Computed values

vdW-DF-cx gives a Pt dopant on a Rh site (Pt_Rh) in MgScRhZn (No. 216) (1 out of 8) a density of states N(E) averaged over approximately E_F ± 0.4 eV of 0.604 states/eV per atom. r²SCAN+SOC gives CeMnSi (No. 129) a density of states N(E) averaged over approximately E_F ± 0.4 eV of 1.740 states/eV per atom.